Al4Ni3Ru in #123; HSE06 hybrid DFT; calculated band gap: 0.0 eV
Co3NbTi2 in #74, (001) facet, d_slab = 17.6 Å; DFT-LDA; calculated band gap: 0.0 eV
Ag4Te4Ti in #121; HSE06 hybrid DFT; calculated band gap: 1.6 eV
HfLaN3Nb in #11; HSE03; calculated band gap: 0.0 eV
SSe2Sr3 in #164, (11-20) facet, d_slab = 8.7 Å; HISS; calculated band gap: 3.2 eV
Au2Ba4BrClS4 in #10; GW (G0W0@PBE) (remark: doubtful: the cells may differ in a second way, such as a distortion that only some of them made, so their differences needn't come from the stated change); calculated band gap: 3.3 eV
SrMgPtGa2 in Imm2, (100) surface, 6.5 Å film; HSE06 hybrid DFT; calculated band gap: 0.0 eV
MgNZr2 in #160, (11-20) facet, d_slab = 6.5 Å; r2SCAN meta-GGA; calculated band gap: 0.0 eV
CoPt2Rh in #166, (11-20) facet, d_slab = 6.7 Å; HSEsol; calculated band gap: 0.0 eV
As2LaLi3 in #164, (10-10) facet, d_slab = 11.2 Å; vdW-DF2; calculated band gap: 0.5 eV
LaRuSn in #12; BLYP; calculated band gap: 0.0 eV
BaPtAl6 in P4/mmm; DFT (PBEsol); calculated band gap: 0.0 eV
CaZrIr2Al in I-4m2, (100) surface, 4.2 Å film; r2SCAN meta-GGA; calculated band gap: 0.0 eV
LiO2Yb, (001) film, around 7 angstroms thick, outermost ytterbium swapped out for iron; rMS-RPBEl (remark: 4f levels left out); calculated band gap: 0.0 eV
Ag8Ca3Ge6Sc2Sr in #42; HISS; calculated band gap: 0.0 eV
Cu4La3S4Te4Y in #1; HSE06 hybrid DFT; calculated band gap: 1.1 eV